DFT results

V_O + 2 H near the a-HfO₂/a-SiO₂ interface, in the amorphous HfO₂, 1.2 Å away from interface 1
functional: HSE06
remark: one site in one model; a nearby site is lower; a lower state of another sort isn't counted; a lower structure may be missing; the passivant doesn't stay bonded at the defect; not checked against measurements
defect passivation energy, H₂ molecule reference, mid-gap Fermi level of amorphous HfO₂ (negative = energy released): -0.47 eV

one additional Ar atom incorporated in an amorphous TiN matrix, in one cell, at the highest saddle of the easiest endless path, with nearby atoms N 2.36, N 2.37, Ti 2.37, Ti 2.39, Ti 2.48, N 2.55, N 2.60, Ti 2.72 Å away
functional: r2SCAN
remark: a learned potential made the glass; no mode is imaginary here, as the unstable one also moves the host
frequency of the lowest of three localized Ar vibrations with the host held fixed: 172 cm^-1
ν2 of Ar (fixed host, ν1 ≤ ν2 ≤ ν3): 323 cm^-1
Ar vibrational frequency (frozen host, highest of three modes): 354 cm^-1

α-cristobalite SiO₂(101) surface with 4.9 single silanol groups per nm², band of the O-H stretch of weakly hydrogen-bonded OH bonded to Si (the lower in wavenumber of 2 such; 4 modes per cell) at the reacting site before the step O-H* + MoOCl4 → O-MoOCl3* + HCl, slab model with a cell area of 1.6 nm²
functional: rev-vdW-DF2
mean length of the bonds involved in the stretch: 0.981 Å

the gas-phase protolysis Mo(CH3O)2Cl3 + CH3OH → Mo(CH3O)3Cl2 + HCl
functional: ωB97M-V//ωB97X-D3(BJ)
remark: this method missed its lab check on transition metals' reaction enthalpies
enthalpy of reaction at 298 K: 3.8 kJ/mol
ΔrG(100 °C, 1 bar): 12.1 kJ/mol
ΔrG(200 °C, 1 bar): 14.5 kJ/mol
ΔrG(300 °C, 1 bar): 16.8 kJ/mol
ΔrG(400 °C, 1 bar): 19.0 kJ/mol

clean (0001)-oriented α-Al₂O₃ surface, W atom (in Cl2OW; bonded to O and 2 Cl, and to 2 O of the surface) of reacted WOCl4 (split into Cl2OW (on Al and O) and 2 × Cl (on Al)), at a coverage of 0.73/nm²
functional: r2SCAN+rVV10
remark: other products may be lower
bonded W–O distance: 1.68 Å
shortest W-Cl bond distance: 2.24 Å
largest bonded W–Cl distance: 2.57 Å
length of the shortest bond from tungsten to surface oxygen: 1.76 Å
longest adsorbate–surface W–O bond: 2.03 Å
vertical distance above the highest heavy atom of the adsorbate-free surface: 2.1 Å

P-3m1 hexagonal La₂O₃ (01-11) film, free-standing, 6 cation layers, orientation referred to a 3.9 Å × 3.9 Å × 6.1 Å cell, 2×1 periodic cell, after adsorption of 3 HF per 55 Å² on each face
functional: one-shot HSE06 on r2SCAN+rVV10 orbitals and geometries
remark: not checked against measurements
E_surf (mean of both faces, relative to the crystal and free HF at 0 K): -1.04 J/m^2
energy relative to bulk hexagonal (P-3m1) phase and free HF at 0 K: -296.5 meV per cation
ΔE_ads per HF vs. the bare slab (exothermic if negative): -1.953 eV

gaseous V(NtBu)Cl3, name: (tert-butylimido)trichlorovanadium
functional: ωB97M-V//ωB97X-D3(BJ)
remark: not checked against measurements; the double hybrid and the other functionals disagree
vertical ionization potential: 10.22 eV
EA (adiabatic): 3.06 eV
VDE of the anion: 3.57 eV

initially bare Nb(110), after adsorbing 4.3 F per nm², removal of one surface atom as NbF3(g), 0.92 nm² cell
functional: rev-vdW-DF2//r2SCAN+rVV10
remark: not checked against measurements; an upper bound
removal energy of the most easily removed site found, with surface species providing any ligands: 7.06 eV

dimerized Si(100) (2×1) fully covered by OH/H pairs, one per dimer, with the OH groups in line along one side of the row, surface Si atom (bonded to H and 2 Si, and to O of the adsorbate; 1.4 Å below the adsorbate-free surface's top heavy atom) beside reacted SOCl2 (split into Cl2S (with no bond to the surface) and O (on Si)), at a coverage of 0.85/nm²
functional: r2SCAN+rVV10
remark: the surface is metastable, as it has a lower form; other products may be lower
bonded Si–H distance: 1.49 Å
d(Si–Si): 2.35 Å
surface–adsorbate Si–O bond length: 1.65 Å

decomposition of TaF₅* to TaF₄* + F* over aluminum-terminated Al₃Ta(110) with preadsorbed hydrogen (17.2 atoms/nm²), periodic surface cell of 1.4 square nanometres
functional: optB88-vdW//rev-vdW-DF2
remark: the same calculation in rev-vdW-DF2 missed its lab check on clean surfaces' barriers; the surface itself rearranges; the search may have missed a lower arrangement of the layer; may include a further rebuilding of the surface; any barrier to entering the layer is left out
transition-state energy referenced to the vapour-phase reactant: -0.83 eV

bare θ-TaN(0001), ending in Ta, C atom (in C2H3O; bonded to 3 H and C) of reacted acetic acid (split into C2H3O (on Ta), O (on Ta) and H (on Ta)), at a coverage of 1.12/nm²
functional: PBEsol ΔSCF on r2SCAN+rVV10 geometries
remark: its lab check passed, but had no case like this; the surface is metastable, as it has a lower form; other products may be lower
C 1s core-level binding energy (CLBE, Fermi-level reference, aligned to one measured peak): 284.75 eV

CoSi2 (space group Fm-3m), Ar migration by the interstitial mechanism, at rest Ar takes a site of Co and pushes that atom out, at the highest saddle for diffusion in three dimensions, Ar next to 8 Si and 2 Co, host Co displaced off the lattice sites
functional: r2SCAN
partial charge on argon from Bader analysis: -0.22 e
Ar Bader volume: 16.3 Å^3

gas-phase abstraction Ru(acac)3 + OH → Ru(CH3C(O)CHC(CH2)O)(acac)2 + H2O, acac: acetylacetonate
functional: transition-state theory with Eckart tunneling on ωB97M-V//ωB97X-D3(BJ)
remark: not checked against measurements; overstated, as the saddle lies below the reactants
log10(k∞/k_coll) at 100 °C: -3.5
log10(k∞/k_coll) at 200 °C: -3.7
log10(k∞/k_coll) at 300 °C: -3.8
log10(k∞/k_coll) at 400 °C: -3.9

second activated complex formed as H₃PO₄ breaks the Si–N bond of Si(NH₂)₂(OH)–NHSiH₃ (a cluster mimicking silicon nitride) in aqueous medium, 3 further explicit waters, etchant at 1 mol/L, associative path; at this point: 2 H transfers
functional: B3LYP-D4/C-PCM
Si(central)–N(leaving) bond length: 1.727 Å
magnitude of the imaginary wavenumber: 673 cm^-1

phosphorus-doped oxide (PSG) with 1 P per 8 Si (Si₃₂P₄O₇₄ cell), reaction P-O + H2S → P-SH + H-O of one molecule with one P-O bond, one representative bond, r = 1.55 Å, attacked atom P (neighbors O ×4), leaving atom O (neighbors P ×1, Si ×1, bond angle 152°)
functional: r2SCAN on r2SCAN+rVV10 geometries
remark: not checked against measurements; the glass is a bond-switching model
reactant complex energy with respect to the isolated molecule and the empty glass: 0.34 eV

amorphous InGaZnO4 with 6.9 OH per nm², C atom (in C6H16N2Zr; bonded to 3 H and C; one of 2 alike) of the adsorbed product of the step O-H* + O-Zr(NEtMe)3* → (O)2Zr(NEtMe)2* + HNEtMe (earlier: Zr(NEtMe)4 binds at O-H and loses NEtMe as HNEtMe), coverage 0.86 per nm²
functional: r2SCAN+rVV10
remark: one small patch, and a learned potential made the glass; the surface is metastable, as it has a lower form; the product may have lower forms
bonded C–H distance: 1.09 Å
d(C–C): 1.53 Å
vertical distance above the highest heavy atom of the adsorbate-free surface: 1.5 Å

Mg at the Σ9 (221)[1-10] symmetric tilt grain boundary in fcc Ir, substituting for Ir, 2.25 solute atoms per nm²
functional: r2SCAN + Landauer transport
remark: this method missed its lab check on pure metals' clean boundaries; may not be converged
solute-induced increase in specific grain boundary resistance: 0.164 fΩ m²
ASR (area-specific resistance): 0.799 fΩ m²
electron reflection coefficient R (mean): 61.0 %
Landauer G/A: 0.7640 ×10¹⁵ S/m²

an O vacancy holding one H in amorphous In-Sn oxide (In:Sn = 1:1)
functional: r2SCAN
remark: a learned potential made the glass; not checked against measurements; leaves out levels buried in the valence band; some of its traps are shallow in r2SCAN, and may ionise in a larger cell
standard deviation over sites of the occupied Kohn-Sham defect level, charge -1: 0.25 eV

β-gallium oxide (space group C2/m), complex of a zinc atom occupying a gallium lattice site and a magnesium atom occupying a gallium lattice site, lowest-energy structure taken separately for each charge
functional: r2SCAN
remark: the pair may not be bound; its two charges lie on unlike sites or axes; not checked against measurements
(-/2-) thermodynamic transition level above the valence band edge: 0.90 eV
pressure coefficient of the (-1/-2) transition level relative to the valence band maximum: 3 meV/GPa
pressure dependence of the (-1/-2) level depth below EC, d(EC − ET)/dP: 42 meV/GPa

the 180° domain wall on (010) in polar orthorhombic (Pca21) Hf0.806Ce0.194O2, with the tetragonal pattern kept and the polar layers in register, one random arrangement of 216 sites
functional: LDA on r2SCAN+rVV10 geometries
remark: not checked against measurements; a layer may have turned towards the monoclinic phase; the walls aren't all flat
σDW: 169 mJ/m²

zinc-blende GaAs (space group F-43m), B on Ga's site next to Ga on As's site, in its lowest form at each charge
functional: r2SCAN
lowest diagonal component of the elastic dipole tensor in its principal axes, for charge state +1 and a Fermi level at the valence band edge (positive if it swells the crystal): -11.4 eV
elastic dipole tensor, middle principal component, q = +1, EF at VBM, positive if the defect expands the lattice: -7.6 eV
P1 in the +1 charge state for EF = Ev (elastic dipole principal values ordered P1 ≥ P2 ≥ P3, positive for dilatation of the crystal): 0.5 eV

rhombohedral barium titanate, sodium atom occupying a titanium lattice site
functional: r2SCAN
dNN(Na–O) at q = 0: 2.06 Å
off-center distance of the Na dopant, charge state 0: 0.17 Å
dNN(Na–O) at q = -1: 2.20 Å
off-center distance of the Na dopant, charge state -1: 0.16 Å
dNN(Na–O) at q = -3: 2.21 Å
off-center distance of the Na dopant, charge state -3: 0.14 Å

amorphous In2O3, In atom (with a share of the trapped electrons; neighbours O at 2.12, 2.13, 2.19 and 2.38 Å; nearest metal In at 2.77 Å; 4.03 Å from the defect) at interstitial H (charge -1; as a hydroxyl; nearest metals In at 2.7 Å, In at 2.8 Å, In at 2.9 Å, In at 3.2 Å and In at 3.7 Å)
functional: r2SCAN
remark: a learned potential made the glass; metals trap two of the electrons, and in HSE06 such forms are almost never as stable as charge +1
s-electron gain inside the atomic sphere vs. the same atom with no defect: 0.10

the transition state of the gas-phase protolysis WOF4 + CH3SH → WO(CH3S)F3 + HF, singlet path
functional: ωB97X-D3(BJ)
distance between the H and F atoms of the bond being made: 1.24 Å
forming-bond H-F Mayer BO: 0.35

a-HfO₂ with F (reconstructed), recoil ejection of F from the surface, F recoil perpendicular to and away from the surface, outermost site, 1 F–Hf surface bond, cell area 1.19 nm², 0 K
functional: r2SCAN molecular dynamics
remark: not checked against measurements; a learned potential made the glass
estimated residual outward kinetic energy of F after escape, for a recoil energy of 8.365 eV: 0.52 eV
estimated residual outward kinetic energy of F after escape, for a recoil energy of 10.55 eV: 2.69 eV

decomposition of SiFI₂* into SiFI* and I* over the Mo/Si-terminated (110) facet of MoSi₂ in its tetragonal phase
functional: r2SCAN+rVV10//rev-vdW-DF2
remark: the same calculation in rev-vdW-DF2 missed its lab check; the top lies below the separated reactants or products
forward barrier Ea,fwd, referenced to the adsorbed reactant: 0.18 eV

BaSnO3 (space group Pm-3m), cubic perovskite structure, in tension along [111], other stresses relaxed
functional: r2SCAN
remark: past the first instability in r2SCAN
ε_trans along [1-10] at ε_axial = +12.5%: -2.3 %
ε_trans along [1-10] at ε_axial = +15%: -2.6 %
ε_trans along [1-10] at ε_axial = +17.5%: -2.9 %
ε_trans along [1-10] at ε_axial = +20%: -3.2 %
ε_trans along [1-10] at ε_axial = +22.5%: -3.4 %
ε_trans along [1-10] at ε_axial = +25%: -3.6 %

W2C (space group P-31m), interstitial Ir
functional: PBEsol on r2SCAN geometries
remark: not checked against measurements
solution energy of Ir relative to bulk Ir: 4.92 eV

bare Co(0001), band of the symmetric Hf-Cl stretch of Cl bonded to Hf (one mode per cell) at the reacting site after the step HfCl4 → HfCl3* + Cl*, 0.8 nm² cell
functional: r2SCAN+rVV10
remark: not checked against measurements; the product may have lower forms
infrared band strength per cell for out-of-plane polarisation: 3.0 km/mol

transfer of SiH₃ from adsorbed cyclo[CH(SiH₃)CHCHCHCH] to the Si-terminated HfSi(210) surface (axes b < c < a) to leave adsorbed cyclopentadienyl
functional: rev-vdW-DF2
length of the breaking Si-C bond in the transition state: 2.76 Å
magnitude of the TS imaginary frequency with the slab atoms held fixed: 122 cm^-1
q_ads(TS), net Bader charge: -0.84 e
zero-point energy contribution to the forward activation barrier: -0.05 eV

aqueous conversion of [Zr(HPO4)(OH)(H2O)4]⁺ (pentagonal bipyramidal, singlet, ligand bound by 2 phosphoryl O, protonated at phosphoryl O) to [Zr(H2PO4)(OH)2(H2O)3]⁺ (octahedral, singlet, ligand bound by 1 phosphoryl O, protonated at phosphoryl O ×2), balanced by liquid water; ligand, in any protonation state: phosphate
functional: r2SCAN-D4/SMD//B3LYP-D4 with no outer waters
remark: not checked against measurements
standard Gibbs energy difference (products − reactants) at 25 °C: 11.2 kJ/mol

ordered Hf₀.₅Zr₀.₅O₂ (space group Pc), complex of a tantalum atom occupying a hafnium lattice site and a carbon atom occupying an oxygen lattice site, ordered alloy, ground-state structure in each charge state
functional: r2SCAN
remark: its two charges lie on unlike sites or axes; not checked against measurements
(-/3-) thermodynamic transition level above the valence band edge: 4.40 eV
pressure coefficient of the (-1/-3) transition level relative to the valence band maximum: 23 meV/GPa
pressure dependence of the (-1/-3) level depth below EC, d(EC − ET)/dP: -10 meV/GPa